Task: estimate the r²SCAN+D4 result for TiAg₂ in P6/mmm.
Answer: density ρ 8.70 g/cm³ and density of states at the Fermi energy 0.745 per eV per atom

Task: estimate the HSE06 hybrid DFT result for In₃WO₆ in P-1.
Answer: density ρ 8.36 g/cm³ and formation energy ΔEcp relative to the most competing phases 216 meV/atom